DFT results

HSE06 gives Ni5FeMn4 (C2/m) a calculated band gap of 0.00 eV.
PBEsol+D3(BJ) gives SrO2(0 0 1) (Immm) (9.7 Å thick film) (remark: doubtful: it includes the strain energy of another functional's geometry) a surface energy of 0.93 J/m².
PBEsol gives a neutral Ti vacancy (8-fold site) in Ti5P3 (P63/mcm) (32-atom cell, P-rich) a formation energy of -0.15 eV.
PBEsol gives Cu4Pt5W (P4/mmm) an elastic constant C33 of 270.9 GPa, an elastic constant C44 of 120.8 GPa, a Poisson's ratio (Hill average) of 0.332, a longitudinal speed of sound in a polycrystal of 4.556 km/s, a transverse speed of sound in a polycrystal of 2.287 km/s and an elastic Debye temperature of 319.8 K.
PBEsol predicts that a neutral La-on-Zr antisite in LaZr2CrN4 (P21/m) (32-atom cell) (remark: doubtful: differences from other cells or methods may come from unequal k-meshes, smearings or other settings) has a largest spin moment on one atom of 0.161 μB.
PBEsol predicts that a film with its surfaces parallel to the (100) planes of NiPt2Fe (thickness ~9 Å, Co replacing the outermost Fe atoms) has a mean distance to the nearest neighbour of 2.555 Å, a height between the outermost atoms of 7.422 Å and a distance from a replaced site to the nearest atom of the rest of the film of 2.511 Å.
r2SCAN gives MnCrVSi(1 1 0) (F-43m) (6.0 Å thick film) (remark: doubtful) a density of states within about 0.2 eV of the Fermi level of 0.573 states/eV per atom, a spin polarisation near the Fermi level of -29.45 % and a largest spin moment on one atom of 3.051 μB.
LDA predicts that a neutral P vacancy (next to 4 Ga) in In3Ga5P2Sb6 (Pmm2) (32-atom cell) (remark: doubtful) has a net spin moment of the cell of 0.002 μB and a largest spin moment on one atom of 0.000 μB.
MS-PBEl gives Pt4AgZn5 (P4/mmm) (remark: doubtful: it includes the strain energy of another functional's geometry) a formation energy of -0.46 eV per atom.
rVV10 gives a neutral Li interstitial in Pb5SnS5Te (P3m1) (36-atom cell, from the pure elements) a formation energy of -0.83 eV.
r²SCAN+SOC predicts that an arsenic-for-gold substitution (As_Au) in AuPd3Te8 (C2/m) (on 1 of 4 sublattice sites) (remark: doubtful: it includes the strain energy of another functional's geometry) has a substitution energy of 0.39 eV.
optB88-vdW gives a zinc-for-indium substitution (Zn_In) in antiperovskite InNi3N (on 1 of 8 sublattice sites) a density of states within about 0.4 eV of the Fermi level of 0.500 states/eV per atom.